Simulation summary

crystal & space group & system & theory & remark & result \\
\hline
WO3 & P4/nmm & Ir substituting for W, 1 in 8 & HSE06 hybrid DFT & - & calculated E$_{LUMO}$ − E$_{HOMO}$ 0.702 eV; total spin magnetic moment of the cell 3 Bohr magnetons; largest on-site spin moment 1.326 Bohr magnetons \\
(11$\bar{2}$0)-oriented trigonal Cu$_2$Ga$_2$MgSc surface & P$\bar{3}$m1 & 10.6 Å film & r²SCAN+D3(BJ) & - & electron work function 4.24 eV \\
Cr$_6$Ta$_7$ & - & film, in (10$\bar{1}$1) orientation,, about 8 Å thick & WC & - & electron work function 3.75 eV \\
triclinic Ge$_2$HfO$_8$Zr & P$\bar{1}$ & - & DFT (PBEsol) & - & hole effective mass (harmonic mean over directions) 1.847 m₀; mixing energy relative to ZrGeO$_4$ and HfGeO$_4$ in the P21/c structure 0.572 meV/atom \\
Ti2MoC2Si & P63mc & Zr substituting for Ti (3-fold site), 1 in 16 & TM & - & density of states within about 0.4 eV of the Fermi energy 0.361 states/eV per atom \\
(100)-oriented orthorhombic CdPb$_2$S$_3$ surface & Imm2 & 4.2 Å film & rev-vdW-DF2 & - & ionization potential 5.27 eV \\
orthorhombic Co$_2$IrNi$_3$Rh$_2$ & Fmmm & - & r2SCAN meta-GGA & - & density of states within about 0.4 eV of the Fermi energy 0.950 states/eV per atom; electron spin polarization in an energy window around E$_F$ -33.26 %; largest on-site spin moment 2.141 Bohr magnetons; mixing energy relative to IrRh$_2$Ni$_5$ and IrRh$_2$Co$_5$ in the I4/mmm structure -25.41 meV/atom \\
monoclinic As$_7$Ga$_3$In$_4$ & Cm & Al incorporated on the In sublattice (site 3 of 4), 1 in 12 & DFT (PBEsol) & - & energy of substitution -0.49 eV \\
(111)-oriented cubic Cs$_2$I$_6$Po surface & Fm$\bar{3}$m & 13.5 Å film & TM & - & electron affinity 3.99 eV \\
orthorhombic As$_6$In$_8$PSb & Fmm2 & neutral P on the In site (next to 4 As), 32-atom cell, from the pure elements & r2SCAN meta-GGA & - & defect formation enthalpy ΔH$_f$ 2.59 eV \\
monoclinic As$_2$C$_2$Nb$_3$Ti$_3$ & Cm & - & DFT (PBEsol) & - & atomic volume 13.9 Å^3/atom \\
(11$\bar{2}$0)-oriented rhombohedral Al$_4$Ir$_2$RhTi surface & R$\bar{3}$m & 10.7 Å film & HSE06 hybrid DFT & not the ground state & calculated band gap 0.00 eV \\